Simulation summary

1. Ge vacancy near the GeO2/Ge(001) interface, 8.4 Å into the Ge from interface 2, Ge coordination 4: HSE06 (remark: one site in one model; one charge is only metastable; not converged with the cell's size; this method missed its lab check) -3/-4 CTL referenced to the VBM of amorphous GeO2 4.11 eV, E_CBM(a-GeO2) − ε(-3/-4) 1.08 eV